First-principles data

We ran PBEsol on Cs₂KRbTeSe₅ in Cm, no. 8 and found that its formation energy referenced to the Cm phases of Cs₂KRbTe₆ and Cs₂KRbSe₆ is -26.72 meV per atom.